Computed values

| Compound | Symmetry | System | Method | Result |
|---|---|---|---|---|
| C13H10N4S5 | C2, no. 5 | under an applied pressure of 2 GPa | rVV10 | volume 11.0 Å³/atom |
| ordered MoS0.25Se0.75Te | Cm, no. 8 | under an applied pressure of 4 GPa | r2SCAN+rVV10 | calculated band gap 0.43 eV |